Compound, Space group, Case, Method, Remark, Quadrupole coupling eQVzz/h of ¹¹⁵In [MHz], Net spin on the atom (in its Voronoi cell) [electrons]
bixbyite In2O3, Ia-3, "Ge atom occupying an In lattice site next to a Zn atom occupying an In lattice site, charge +1, spin 1/2, on the In site with 6 O at a mean 2.18 Å and the In site with 6 O at a mean 2.19 Å, about C1 symmetry, nucleus: In with 6 O at 2.16 to 2.26 Å, 2.26 Å from the atom with the most spin", r2SCAN on HSE06 geometries, "a lower, rearranged state exists", 148, -0.004